Simulation summary

Hf0.5Zr0.5O2 in space group Pca2₁ (No. 29), Hf16Zr16O64 SQS (one configuration), (011) film strained biaxially by +1%, collective polarization reversal, o-t-o path
functional: PBEsol
remark: not checked against measurements
activation barrier for ferroelectric switching: 62.9 meV per formula unit
c-axis spontaneous polarization, half the polarization change on switching: 52.0 μC cm⁻²

w-GaN:Lu with Lu at 33.3% of cation sites, (0001) thin film, -3% epitaxial strain, one Ga32Lu16N48 SQS supercell, lowest unconstrained path found for ferroelectric switching of 48 f.u.
functional: HSE06 on r2SCAN+rVV10 geometries
remark: not checked against measurements
activation barrier for ferroelectric switching: 60.7 meV per formula unit